First-principles data

At the PBEsol level, KNa2VO8 [I-42m, tetragonal] shows a hole effective mass m_h* harmonically averaged over directions of 5.192 m₀ and a max. Γ phonon freq. (computed cell) of 957.7 cm^-1.
At the vdW-DF3-opt2 level, ZnCd2HgS3Se [Pm, monoclinic] (remark: doubtful: the gap is so narrow that the bands may be inverted) shows a hole effective mass m_h* harmonically averaged over directions of 0.113 m₀.
According to r²SCAN+SOC, Ag2CdSiTe4 [I-42m, tetragonal] has a hole effective mass m_h* harmonically averaged over directions of 0.145 m₀.
According to mTASK, K2TeBr4I2 [I4/m, tetragonal] has a hole effective mass m_h* harmonically averaged over directions of 1.213 m₀.
According to r²SCAN, Al3PAsSb [C2221, orthorhombic] has a hole effective mass m_h* harmonically averaged over directions of 0.331 m₀.
At the PBEsol level, Cs3RbO4 [C2] shows a hole effective mass m_h* harmonically averaged over directions of 3.675 m₀, a G_VRH of 8.63 GPa, a VRH Young's modulus of 23.56 GPa, a max. Γ phonon freq. (computed cell) of 837.3 cm^-1, an enthalpy of mixing ΔH_mix from the Cmce end members CsO and RbO of 2.964 meV/atom and a Hill-averaged Poisson ratio of 0.366.
At the LDA level, RbK2Cu3As2 [R-3m, rhombohedral] shows a hole effective mass m_h* harmonically averaged over directions of 0.597 m₀, a G_VRH of 16.47 GPa, a VRH Young's modulus of 42.31 GPa, an elastic stiffness coefficient c11 of 53.43 GPa, an elastic stiffness coefficient c12 of 18.57 GPa and an elastic stiffness coefficient c13 of 23.37 GPa.
According to LMBJ, Mg2Ge2PBi2As [C2, monoclinic] has a hole effective mass m_h* harmonically averaged over directions of 0.122 m₀.
According to r²SCAN, BeCd2Hg2Te5 [P1, triclinic] has a hole effective mass m_h* harmonically averaged over directions of 0.173 m₀, a max. Γ phonon freq. (computed cell) of 402.5 cm^-1 and an enthalpy of mixing ΔH_mix from the I-4 end members BeCd4Te5 and BeHg4Te5 of 1.975 meV/atom.
At the SOGGA level, In4AlAsP4 [R3m, rhombohedral] shows a hole effective mass m_h* harmonically averaged over directions of 0.151 m₀.
According to GLLB-SC, Ca2SnGeS4 [P2/m, monoclinic] has a hole effective mass m_h* harmonically averaged over directions of 0.464 m₀.
According to PBEsol, Mg4HfSnO8 [F-43m, cubic] (remark: doubtful) has a hole effective mass m_h* harmonically averaged over directions of 1.013 m₀.
According to r²SCAN, BeCd2Zn2Se5 [Imm2] has a hole effective mass m_h* harmonically averaged over directions of 0.302 m₀.
At the r²SCAN level, NaRhTe2 [R-3m, rhombohedral] shows a hole effective mass m_h* harmonically averaged over directions of 0.622 m₀.
At the PBEsol level, La2B2O4SeS [Cm, monoclinic] (remark: doubtful) shows a hole effective mass m_h* harmonically averaged over directions of 0.524 m₀.
At the MS2 level, SnGe4Si [Imm2] (remark: doubtful: the gap is so narrow that the bands may be inverted) shows a hole effective mass m_h* harmonically averaged over directions of 0.071 m₀.
According to TASK, MgIn2GeO6 [R3, rhombohedral] has a hole effective mass m_h* harmonically averaged over directions of 2.142 m₀.
According to HLE17, zinc titanium nitride [I-42d, tetragonal] has a hole effective mass m_h* harmonically averaged over directions of 1.105 m₀.
At the PBEsol level, CaSc2SnO6 [R3, rhombohedral] shows a hole effective mass m_h* harmonically averaged over directions of 2.617 m₀, a G_VRH of 70.67 GPa, a VRH Young's modulus of 184.5 GPa, an elastic stiffness coefficient c11 of 278.1 GPa and an elastic stiffness coefficient c12 of 135.6 GPa.
At the PBEsol level, Ra2Mg4Se3S3 [C2, monoclinic] shows a hole effective mass m_h* harmonically averaged over directions of 0.400 m₀, a G_VRH of 28.14 GPa, a VRH Young's modulus of 71.51 GPa, a max. Γ phonon freq. (computed cell) of 309.6 cm^-1, an enthalpy of mixing ΔH_mix from the Immm end members RaMg2S3 and RaMg2Se3 of -0.800 meV/atom and a Hill-averaged Poisson ratio of 0.271.
At the r²SCAN level, Ag2In2TeS3 [C2, monoclinic] shows a hole effective mass m_h* harmonically averaged over directions of 0.292 m₀.
According to r²SCAN, Mn2GeS4 [I-42m, tetragonal] (remark: doubtful: it relaxed to a cell whose proportions differ from the given one's by over 8%) has a hole effective mass m_h* harmonically averaged over directions of 2.172 m₀, a G_VRH of 15.55 GPa, a VRH Young's modulus of 40.79 GPa, a largest on-site spin moment of 4.264 μB and a Hill-averaged Poisson ratio of 0.312. As measured, Mn2GeS4 (orthorhombic, Pnma) has an ordered moment of 4.7 μB (for Mn, 4.2 K).
According to r²SCAN, Ba2PdH4 [I4/mmm] has a hole effective mass m_h* harmonically averaged over directions of 1.944 m₀.
At the r²SCAN level, RbKNa2MgZn3P4 [Cm, monoclinic] (remark: doubtful) shows a hole effective mass m_h* harmonically averaged over directions of 0.561 m₀.
According to r²SCAN+D3(BJ), Be2Zn2SeS3 [C2, monoclinic] has a hole effective mass m_h* harmonically averaged over directions of 0.437 m₀.
At the optB88-vdW level, Sn2ZrF8 [C2/m, monoclinic] shows a hole effective mass m_h* harmonically averaged over directions of 1.067 m₀.
At the r²SCAN level, ZrSi2O6 [P-31m, trigonal] shows a hole effective mass m_h* harmonically averaged over directions of 1.797 m₀.
At the MS0 level, Pb2SrS3 [P-3m1, trigonal] shows a hole effective mass m_h* harmonically averaged over directions of 0.302 m₀.
According to r²SCAN, YSc2Cu3O6 [C2/m] (remark: doubtful) has a hole effective mass m_h* harmonically averaged over directions of 3.798 m₀.
According to WC, KCaAs [P4/nmm, tetragonal] (remark: doubtful) has a hole effective mass m_h* harmonically averaged over directions of 1.872 m₀.
According to r²SCAN, SrAg2O2 [I41/amd, tetragonal] has a hole effective mass m_h* harmonically averaged over directions of 0.581 m₀.
At the PBEsol level, Ca2Cu4Se3S [Cm] shows a hole effective mass m_h* harmonically averaged over directions of 0.258 m₀, a G_VRH of 22.29 GPa, a VRH Young's modulus of 60.90 GPa, a max. Γ phonon freq. (computed cell) of 276.9 cm^-1, an enthalpy of mixing ΔH_mix from the P-3m1 end members CaCu2S2 and CaCu2Se2 of 3.947 meV/atom and a Hill-averaged Poisson ratio of 0.366.